Computed values

the aqueous cleavage of the Si-N bond of SiCl(OH)2-NHSiH3 (a cluster model of nitride with leftover Cl) by HF with H3O⁺ (associative mechanism, 3 additional explicit waters, preformed etchant complex at 1 mol/L) was studied in LC-ωPBE-D3(BJ)/SMD//B3LYP-D4 (remark: this method missed its lab check; the change with temperature is unreliable; ωB97M-V's Si-N barriers are far below those from measured etch rates), where its log10 of the reaction rate per bond in 1/s from the Eyring equation at 80 °C with the preassociated etchant complex at 1 M equals 4.3.
Within DLPNO-CCSD(T)/CBS//B3LYP-D4 plus ωB97M-V/SMD solvation, Si–Si bond cleavage in the silicon cluster model SiH(SiH3)2-SiH3 by two HF molecules in aqueous solution (associative mechanism, 3 additional explicit waters, preformed etchant complex at 1 mol/L) (remark: this method missed its lab check; the change with temperature is unreliable) is found to have a log10 of the reaction rate per bond in 1/s from the Eyring equation at 80 °C with the preassociated etchant complex at 1 M of -10.5.
Ga–O bond cleavage in GaF2(H2O)-OGa(OH)2(H2O) (a cluster model of Ga2O3) by HF2⁻ in aqueous solution (pathway with the entering group first bound to the metal, at 1 M etchant with 3 more explicit waters) was studied in r2SCAN-D4/SMD//B3LYP-D4 (remark: this method missed its lab check; the change with temperature is unreliable; the metal has fewer neighbors than in many solids, so may react far more easily than its film; the metal may hold too few waters; ωB97M-V's barriers on metals are below measured ones; forms with a further bridge, which can be much lower, were left out), where its log10 of the reaction rate per bond in 1/s from the Eyring equation at 80 °C with 1 M etchant equals 8.2.
Within PBE0-D3(BJ)/SMD//B3LYP-D4, aqueous Si-O scission with H2O2 as the etching species (no O-O cleavage, Si(OH)2F-OSi(OH)3 cluster for SiO2) (microsolvated by 3 extra waters, 1 mol/L etchant, associative route) (remark: this method missed its lab check; the change with temperature is unreliable) is found to have a log10 of the reaction rate per bond in 1/s from the Eyring equation at 80 °C with 1 M etchant of -0.4.
Within LC-ωPBE-D3(BJ)/SMD//B3LYP-D4, the aqueous-phase H2O2 oxidation of the Si(OH)F2-SiH3 cluster model of Si at its Si-Si bond (3 additional explicit water molecules, 1 M etchant, stepwise oxidation) (remark: this method missed its lab check; the change with temperature is unreliable) is found to have a log10 of the reaction rate per bond in 1/s from the Eyring equation at 80 °C with 1 M etchant of -2.7.
Within r2SCAN-D4/SMD//B3LYP-D4, the aqueous cleavage of the Si-O bond of Si(OSiH3)F2-OSiH3 (a cluster model of SiO2) by HO2⁻ (keeping its O-O bond) (3 further explicit waters, etchant at 1 mol/L, associative path) (remark: this method missed its lab check; the change with temperature is unreliable) is found to have a log10 of the reaction rate per bond in 1/s from the Eyring equation at 80 °C with 1 M etchant of 4.2.
Within r2SCAN-D4/SMD//B3LYP-D4, Si–N bond cleavage in Si(CH3)3-NHSiH3 (a cluster model of SiCN) by OH⁻ in aqueous solution (microsolvated by 3 extra waters, 1 mol/L etchant, associative route) (remark: this method missed its lab check; the change with temperature is unreliable; ωB97M-V's Si-N barriers are far below those from measured etch rates) is found to have a log10 of the reaction rate per bond in 1/s from the Eyring equation at 80 °C with 1 M etchant of -1.6.
Ge–Si bond oxidation in Ge(SiH3)(OH)2-SiH3 (SiGe model cluster) by aqueous HO2⁻ (1 further explicit water, etchant at 1 mol/L, multistep oxidation) was studied in PBE0-D3(BJ)/SMD//B3LYP-D4 (remark: this method missed its lab check; the change with temperature is unreliable; with so few waters the separated reactants lie too high, so the etchant seems too reactive; ωB97M-V's barriers for Ge and SiGe are far above those from measured etch rates), where its log10 of the reaction rate per bond in 1/s from the Eyring equation at 80 °C with 1 M etchant equals 8.2.
Within DLPNO-CCSD(T)/CBS//B3LYP-D4 plus ωB97M-V/SMD solvation, the aqueous cleavage of the Si-Si bond of SiH(SiH3)2-SiH3 (a cluster model of silicon) by HCl (3 further explicit waters, etchant at 1 mol/L, its parts already together, direct path with no adduct) (remark: this method missed its lab check; the change with temperature is unreliable) is found to have a log10 of the reaction rate per bond in 1/s from the Eyring equation at 80 °C with the preassociated etchant complex at 1 M of -10.3.
Ge–H bond scission by OH⁻(aq) in the SiGe model cluster Ge(SiH3)F2–H (microsolvated by 3 extra waters, 1 mol/L etchant, associative route) was studied in ωB97M-V/C-PCM//B3LYP-D4 (remark: this method missed its lab check; the change with temperature is unreliable; rough, as its top isn't a saddle; ωB97M-V's barriers for Ge and SiGe are far above those from measured etch rates), where its log10 of the reaction rate per bond in 1/s from the Eyring equation at 80 °C with 1 M etchant equals -5.1.
the aqueous cleavage of the Si-O bond of Si(OSi(OH)3)2F-OSi(OH)3 (a cluster model of SiO2) by H3PO4 (microsolvated by 3 extra waters, 1 mol/L etchant, associative route) was studied in LC-ωPBE-D3(BJ)/SMD//B3LYP-D4 (remark: this method missed its lab check; the change with temperature is unreliable), where its log10 of the reaction rate per bond in 1/s from the Eyring equation at 80 °C with 1 M etchant equals 1.0 and its log10 of the reaction rate per bond in 1/s from the Eyring equation at 160 °C with 1 M etchant equals 0.8.
Within ωB97M-V/C-PCM//B3LYP-D4, the aqueous cleavage of the In-O bond of In(OH)2(H2O)-OSn(OH)3 (a cluster model of an oxide of In, Ga, Zn or Sn, such as IGZO or ITO) by OH⁻ (3 additional explicit water molecules, 1 M etchant, hydrolysis) (remark: this method missed its lab check; the change with temperature is unreliable; the metal has fewer neighbors than in many solids, so may react far more easily than its film; the metal may hold too few waters; ωB97M-V's barriers on metals are below measured ones; forms with a further bridge, which can be much lower, were left out) is found to have a log10 of the reaction rate per bond in 1/s from the Eyring equation at 80 °C with 1 M etchant of 5.9.
the reaction of the F⁻ anion with the silicon nitride model compound Si(OH)3-NH2 to break the Si–N bond under aqueous conditions (microsolvated by 3 extra waters, 1 mol/L etchant, associative route) was studied in r2SCAN-D4/SMD//B3LYP-D4 (remark: this method missed its lab check; the change with temperature is unreliable; ωB97M-V's Si-N barriers are far below those from measured etch rates), where its log10 of the reaction rate per bond in 1/s from the Eyring equation at 80 °C with 1 M etchant equals 6.3.
the Ge-Sn oxidation reaction of GeH3-SnH3 (a molecular model of GeSn) with aqueous peroxyacetic acid (one-step oxidation, [etchant] = 1 M, 3 extra explicit H2O) was studied in ωB97M-V/C-PCM//B3LYP-D4 (remark: this method missed its lab check; the change with temperature is unreliable; B3LYP-D4 and ωB97M-V disagree, so the saddle may be misplaced; probably too high, as this functional overestimates saddles with a long O-O bond), where its log10 of the reaction rate per bond in 1/s from the Eyring equation at 80 °C with 1 M etchant equals -10.3.
Within PBE0-D3(BJ)/SMD//B3LYP-D4, the aqueous oxidation of the Si-Ge bond of SiH2(OH)-Ge(SiH3)3 (a cluster model of SiGe) by peracetic acid (3 further explicit waters, etchant at 1 mol/L, multistep oxidation) (remark: this method missed its lab check; the change with temperature is unreliable; ωB97M-V's barriers for Ge and SiGe are far above those from measured etch rates) is found to have a log10 of the reaction rate per bond in 1/s from the Eyring equation at 80 °C with 1 M etchant of 1.3.
Within ωB97M-V/C-PCM//B3LYP-D4, Si–Ge bond oxidation in SiH(OH)2-GeH3 (SiGe model cluster) by aqueous HO2⁻ (3 additional explicit water molecules, 1 M etchant, stepwise oxidation) (remark: this method missed its lab check; the change with temperature is unreliable; ωB97M-V's barriers for Ge and SiGe are far above those from measured etch rates) is found to have a log10 of the reaction rate per bond in 1/s from the Eyring equation at 80 °C with 1 M etchant of 8.4.
Si–N bond cleavage by aqueous HF2⁻ in the silicon nitride cluster model Si(NH2)2F-NHSiH3 (microsolvated by 2 extra waters, 1 mol/L etchant, associative route) was studied in DLPNO-CCSD(T)/CBS//B3LYP-D4 plus ωB97M-V/SMD solvation (remark: this method missed its lab check; the change with temperature is unreliable; probably overstates the barrier, as another protonated group would leave first; ωB97M-V's Si-N barriers are far below those from measured etch rates), where its log10 of the reaction rate per bond in 1/s from the Eyring equation at 80 °C with 1 M etchant equals 3.8.
the aqueous cleavage of the B-O bond of B(OH)2-OSi(OH)3 (a cluster model of borosilicate glass) by HF with HCl (3 further explicit waters, etchant at 1 mol/L, its parts already together, associative path) was studied in PBE0-D3(BJ)/SMD//B3LYP-D4 (remark: this method missed its lab check; the change with temperature is unreliable), where its log10 of the reaction rate per bond in 1/s from the Eyring equation at 80 °C with the preassociated etchant complex at 1 M equals 5.9.
Within LC-ωPBE-D3(BJ)/SMD//B3LYP-D4, Ge–Si bond cleavage in Ge(SiH3)(OH)2-SiH3 (a cluster model of SiGe) by HF2⁻ in aqueous solution (microsolvated by 3 extra waters, 1 mol/L etchant, associative route) (remark: this method missed its lab check; the change with temperature is unreliable; ωB97M-V's barriers for Ge and SiGe are far above those from measured etch rates) is found to have a log10 of the reaction rate per bond in 1/s from the Eyring equation at 80 °C with 1 M etchant of -10.9.
Within ωB97M-V/C-PCM//B3LYP-D4, the aqueous Si(SiH3)2(OH)-SiH3 + H2O reaction assisted by HF (Si–Si cleavage in a cluster model of silicon) (microsolvated by 3 extra waters, 1 mol/L etchant, associative route) (remark: this method missed its lab check; the change with temperature is unreliable) is found to have a log10 of the reaction rate per bond in 1/s from the Eyring equation at 80 °C with 1 M etchant of -9.5.
the aqueous oxidation of the Si-Si bond of SiF-Si at a corner of a ten-atom cage cut from silicon and capped with H, as on a (111) face (a cluster model of silicon) by peracetic acid (3 additional explicit water molecules, 1 M etchant, stepwise oxidation) was studied in r2SCAN-D4/SMD//B3LYP-D4 (remark: this method missed its lab check; the change with temperature is unreliable), where its log10 of the reaction rate per bond in 1/s from the Eyring equation at 80 °C with 1 M etchant equals 2.0.
Within ωB97M-V/C-PCM//B3LYP-D4, Ti–N bond scission in Ti(OH)3-NHTi(OH)3 (oxidized Ti nitride surface cluster) by aqueous HF in the presence of H3O⁺ (reactants plus 3 explicit H2O, preformed etchant complex conc. 1 M, incoming group attaches to the metal first) (remark: this method missed its lab check; the change with temperature is unreliable; the metal has fewer neighbors than in many solids, so may react far more easily than its film; the metal may hold too few waters; ωB97M-V's barriers on metals are below measured ones; forms with a further bridge, which can be much lower, were left out) is found to have a log10 of the reaction rate per bond in 1/s from the Eyring equation at 80 °C with the preassociated etchant complex at 1 M of 10.1.
H3O⁺-assisted hydrolysis of GeH2(OH)–SGeH3 (a cluster mimicking GeS2) at the Ge–S bond in water (1 M etchant, +3 explicit H2O, direct reaction, no adduct formed) was studied in r2SCAN-D4/SMD//B3LYP-D4 (remark: this method missed its lab check; the change with temperature is unreliable; probably too high, as the hydronium must stay beside the bond), where its log10 of the reaction rate per bond in 1/s from the Eyring equation at 80 °C with 1 M etchant equals -2.1 and its log10 of the reaction rate per bond in 1/s from the Eyring equation at 160 °C with 1 M etchant equals -1.1.
the Si-O bond-breaking step for hydridosilsesquioxane (cluster model SiH2(OSiH3)-OSiH3) reacting with OH⁻ in water (microsolvated by 3 extra waters, 1 mol/L etchant, associative route) was studied in PBE0-D3(BJ)/SMD//B3LYP-D4 (remark: this method missed its lab check; the change with temperature is unreliable), where its log10 of the reaction rate per bond in 1/s from the Eyring equation at 80 °C with 1 M etchant equals 5.0.
the aqueous cleavage of the Si-Cl bond of Si(OSiH3)2(OH)-Cl (a cluster model of SiO2 with leftover Cl) by acid hydrolysis with H3O⁺ (microsolvated by 3 extra waters, 1 mol/L etchant, associative route) was studied in ωB97M-V/C-PCM//B3LYP-D4 (remark: this method missed its lab check; the change with temperature is unreliable; probably too high, as the hydronium must stay beside the bond), where its log10 of the reaction rate per bond in 1/s from the Eyring equation at 80 °C with 1 M etchant equals -0.6 and its log10 of the reaction rate per bond in 1/s from the Eyring equation at 160 °C with 1 M etchant equals -0.2.
the aqueous cleavage of the Al-N bond of [Al(OH)3-NH2]⁻ (a cluster model of AlN in an alkali) by acid hydrolysis with H3O⁺ (3 additional explicit water molecules, 1 M etchant, hydrolysis) was studied in r2SCAN-D4/SMD//B3LYP-D4 (remark: this method missed its lab check; the change with temperature is unreliable; the metal has fewer neighbors than in many solids, so may react far more easily than its film; the metal may hold too few waters; ωB97M-V's barriers on metals are below measured ones), where its log10 of the reaction rate per bond in 1/s from the Eyring equation at 80 °C with 1 M etchant equals 8.6 and its log10 of the reaction rate per bond in 1/s from the Eyring equation at 160 °C with 1 M etchant equals 9.7.
Within LC-ωPBE-D3(BJ)/SMD//B3LYP-D4, the aqueous cleavage of the Si-H bond of Si(OSiH3)3-H (a cluster model of silicon's native oxide) by F⁻ (microsolvated by 3 extra waters, 1 mol/L etchant, associative route) (remark: this method missed its lab check; the change with temperature is unreliable) is found to have a log10 of the reaction rate per bond in 1/s from the Eyring equation at 80 °C with 1 M etchant of -1.4.
Within PBE0-D3(BJ)/SMD//B3LYP-D4, the aqueous reaction of H2O2 with Ge(OH)3-GeH3 (a model cluster for germanium) that oxidizes the Ge–Ge bond (3 additional explicit water molecules, 1 M etchant, stepwise oxidation) (remark: this method missed its lab check; the change with temperature is unreliable; ωB97M-V's barriers for Ge and SiGe are far above those from measured etch rates) is found to have a log10 of the reaction rate per bond in 1/s from the Eyring equation at 80 °C with 1 M etchant of -5.1.
the aqueous cleavage of the Si-Si bond of SiF-Si at a corner of a ten-atom cage cut from silicon and capped with H, as on a (111) face (a cluster model of silicon) by HF (microsolvated by 3 extra waters, 1 mol/L etchant, associative route) was studied in LC-ωPBE-D3(BJ)/SMD//B3LYP-D4 (remark: this method missed its lab check; the change with temperature is unreliable; a lower path may exist), where its log10 of the reaction rate per bond in 1/s from the Eyring equation at 80 °C with 1 M etchant equals -7.0.
the aqueous cleavage of the Si-O bond of Si(OH)-O at a corner of the prism Si6O9, on the edge between its two triangles, whose other corners bear H (a cluster model of SiO2) by water (helped by H3PO4) (3 further explicit waters, etchant at 1 mol/L, associative path) was studied in r2SCAN-D4/SMD//B3LYP-D4 (remark: this method missed its lab check; the change with temperature is unreliable), where its log10 of the reaction rate per bond in 1/s from the Eyring equation at 80 °C with 1 M etchant equals -1.8 and its log10 of the reaction rate per bond in 1/s from the Eyring equation at 160 °C with 1 M etchant equals -1.3.
the breaking of the Ge-Si bond in a cluster model of SiGe, GeH(SiH3)F-SiH3, on reaction with HF in the aqueous phase (microsolvated by 3 extra waters, 1 mol/L etchant, associative route) was studied in LC-ωPBE-D3(BJ)/SMD//B3LYP-D4 (remark: this method missed its lab check; the change with temperature is unreliable; ωB97M-V's barriers for Ge and SiGe are far above those from measured etch rates), where its log10 of the reaction rate per bond in 1/s from the Eyring equation at 80 °C with 1 M etchant equals -12.9.
water attack that cleaves the Ge–N bond of the oxidized germanium nitride surface model Ge(OH)3-NH2 in an aqueous medium (associative pathway in pure water, 3 extra explicit H2O) was studied in r2SCAN-D4/SMD//B3LYP-D4 (remark: this method missed its lab check; the change with temperature is unreliable), where its log10 of the Eyring rate constant per bond (s⁻¹) in pure water at 80 °C equals 8.2 and its log10 of the Eyring rate constant per bond (s⁻¹) in pure water at 160 °C equals 7.4.